Compound & Case & Theory & Remark & Defect level (+2/+1) above E_V of a-In3GaZn2O8 [eV] & E_CBM(a-In3GaZn2O8) − ε(+2/+1) [eV] & Defect level (+2/+1) above E_V of a-HfO2 [eV] & E_CBM(a-HfO2) − ε(+2/+1) [eV] \\
\hline
O vacancy near the amorphous HfO2/amorphous In3GaZn2O8 interface & 4-coordinated site (all In) in amorphous In3GaZn2O8, 3.9 Å away from interface 2 & hybrid DFT (HSE06) & one site in one model; one charge is only metastable; the defect moves or rebonds away from this site; not converged with the cell's size; a lower structure may be missing; this method missed its lab check & 4.71 & -2.45 & 4.83 & 0.72 \\